compound, symmetry, system, functional, remark, result, experiment
Ni2USi2, "P4/nmm, #129", -, PBEsol+SOC, not the ground state; doubtful, N(E) within ~0.2 eV of EF 1.602 states/eV per atom; largest local magnetic moment (spin contribution) 1.091 μ_B; maximum magnitude of the site-projected orbital moment 1.762 μ_B, -
MgNa4Si2Se6, "C2, #5", -2% uniaxial strain along [100], DFT-HSE06, -, calculated VBM–CBM gap 3.74 eV, "unstrained MgNa4Si2Se6 (monoclinic, C2): band gap = 2.85 eV"